First-principles data

amorphous O0.6La0.4, copper interstitial, arithmetic mean over sites; HSE06 hybrid DFT (remark: this method missed its lab check; a learned potential made the glass; only 1 of 5 sites gave a value); Et − EV, vertical transition +2 → +3: -0.31 eV; vertical charge transition level below the CBM, charge +2 to +3: 5.01 eV